With PBE, we obtain for 6H-SiC (P6₃mc, No. 186) (remark: doubtful: it includes the strain energy of another functional's geometry) a ΔE relative to R3m of -0.82 meV/atom.